Computed values

compound & space group & functional & result \\
\hline
LaRhH$_6$ & R$\bar{3}$m & MACE-MPA-0 (machine-learned potential) & bulk modulus B 69 GPa \\
Lu4SbSe3 & I4/mmm & DFT-r2SCAN & cell volume per atom 24 Å3/atom \\